Simulation summary

Formula & Space group & Case & Functional & Remark & Result \\
\hline
monoclinic Ga$_{2}$AlN$_{3}$ & Cm & -1.5% uniaxial strain along [100] & PET-MAD-S 1.6 (machine-learned potential) & - & energy relative to the unstrained structure 2.078 meV/atom; stress along the uniaxial loading direction (positive for tension) -4.206 GPa \\
rhombohedral Ga$_{7}$P$_{4}$As$_{3}$ & R3 & +0.5% biaxial strain in the (0001) plane & PBEsol & - & energy relative to the unstrained structure 0.615 meV/atom; mean biaxial stress (tension positive) 0.905 GPa \\
CuAu-ordered silver indium selenide & P-4m2 & +3% biaxial strain in the (110) plane, other dimensions held & PBEsol & - & energy relative to the unstrained structure 15.40 meV/atom; mean biaxial stress (tension positive) 2.997 GPa \\
monoclinic In$_{2}$Ga$_{3}$AlAs$_{6}$ & Cm & +1.5% biaxial strain in the (001) plane, other dimensions held & PBEsol & doubtful & energy relative to the unstrained structure 4.907 meV/atom \\
triclinic Cu$_{2}$ZnSnS$_{3}$Se & P1 & +3.6% uniaxial strain along [010], other dimensions held & PBEsol & - & energy relative to the unstrained structure 7.427 meV/atom; stress along the uniaxial loading direction (positive for tension) 3.363 GPa \\
C15 MgZn$_{2}$ & Fd-3m & -3% biaxial strain in the (001) plane & PET-OMAD-S (machine-learned potential) & - & energy relative to the unstrained structure 9.739 meV/atom; mean biaxial stress (tension positive) -3.405 GPa \\
tetragonal ZnCr$_{2}$O$_{4}$ (zinc chromite) & I4$_{1}$/amd & +1.5% biaxial strain in the (001) plane & PET-OMat-S (machine-learned potential) & doubtful & energy relative to the unstrained structure 3.859 meV/atom; mean biaxial stress (tension positive) 3.641 GPa \\
SnSi6Ge7 & R3 & +0.8% biaxial strain in the (0001) plane & PBEsol & - & energy relative to the unstrained structure 1.510 meV/atom; mean biaxial stress (tension positive) 1.394 GPa \\
orthorhombic PbSnTe$_{2}$ & Pmma & -0.5% biaxial strain in the (001) plane & r²SCAN & - & energy relative to the unstrained structure 0.340 meV/atom; mean biaxial stress (tension positive) -0.318 GPa \\
tetragonal TiNb$_{3}$Co$_{8}$ & P-4m2 & -1.5% biaxial strain in the (001) plane & MACE-MPA-0 (machine-learned potential) & - & energy relative to the unstrained structure 4.753 meV/atom; mean biaxial stress (tension positive) -4.076 GPa \\
rhombohedral CoAg$_{2}$Cu$_{2}$ & R3m & +0.5% biaxial strain in the (0001) plane & EAM (force field) & - & energy relative to the unstrained structure 0.455 meV/atom; mean biaxial stress (tension positive) 1.017 GPa \\
AgCoO2 & R-3m & +1.5% uniaxial strain along [0001] & CHGNet 0.3.0+D3(BJ) (machine-learned potential) & - & energy relative to the unstrained structure 1.725 meV/atom; stress along the uniaxial loading direction (positive for tension) 3.026 GPa \\
tetragonal MoSiC$_{2}$ & P-4m2 & +3% biaxial strain in the (001) plane & AM05 & doubtful & energy relative to the unstrained structure 17.84 meV/atom \\
ScIn2N3 & Cmc21 & +0.5% uniaxial strain along [001] & PBE & - & energy relative to the unstrained structure 0.108 meV/atom; stress along the uniaxial loading direction (positive for tension) 0.613 GPa \\
trigonal AlB$_{2}$P$_{3}$ & P3m1 & +1% uniaxial strain along [0001], other dimensions held & PET-OMAD-S (machine-learned potential) & - & energy relative to the unstrained structure 1.335 meV/atom; stress along the uniaxial loading direction (positive for tension) 2.949 GPa \\
rhombohedral SnGeBi$_{2}$Te$_{5}$ & R3m & +3% shear strain between [1-100] and [0001] & optB88-vdW & - & energy relative to the unstrained structure 0.612 meV/atom; shear stress 0.109 GPa \\
rhombohedral Cd$_{5}$S$_{4}$Se & R3m & +1.6% biaxial strain in the (10-10) plane & SevenNet-l3i5 (machine-learned potential) & - & energy relative to the unstrained structure 3.026 meV/atom; mean biaxial stress (tension positive) 1.128 GPa \\
Ba2ZrTiS6 & P-3m1 & -2.4% biaxial strain in the (11-20) plane & rev-vdW-DF2 & - & energy relative to the unstrained structure 9.755 meV/atom; mean biaxial stress (tension positive) -2.619 GPa \\
orthorhombic NbMoGe$_{2}$Si$_{2}$ & F222 & -1.5% uniaxial strain along [100] & CHGNet 0.3.0 (machine-learned potential) & - & energy relative to the unstrained structure 0.837 meV/atom; stress along the uniaxial loading direction (positive for tension) -0.930 GPa \\
cubic IrSb$_{3}$ (iridium triantimonide) & Im-3 & -0.8% uniaxial strain along [111] & r²SCAN & - & energy relative to the unstrained structure 0.776 meV/atom; stress along the uniaxial loading direction (positive for tension) -1.225 GPa \\
orthorhombic HfWCo & Fmmm & +1.5% biaxial strain in the (100) plane, other dimensions held & PBEsol & doubtful & energy relative to the unstrained structure 10.85 meV/atom \\
orthorhombic In$_{3}$Ga$_{2}$PAs$_{4}$ & Imm2 & +4.5% shear strain between [001] and [010] & LDA & - & energy relative to the unstrained structure 6.851 meV/atom; shear stress 1.938 GPa \\
Al$_{2}$NCl & - & freestanding sheet, +3% biaxial strain in its plane & PET-OMAD-S (machine-learned potential) & - & energy relative to the unstrained structure 11.25 meV/atom; average in-plane stress σ$_{2D}$ (+ tensile, − compressive) 1.544 N/m \\
tetragonal Sr$_{2}$HfTiO$_{6}$ & P4/mmm & -0.8% biaxial strain in the (001) plane & PBEsol & - & energy relative to the unstrained structure 2.329 meV/atom; mean biaxial stress (tension positive) -3.419 GPa \\